Simulation summary

Sc4MnGa3 [I4/mcm] was studied in DFT (PBE), where its formation energy per atom equals -0.48 eV atom⁻¹. Within GLLB-SC, W2S3Se [P3m1] (+1% uniaxial strain along [11-20]) is found to have a harmonic mean of the directional hole effective masses of 0.684 mₑ.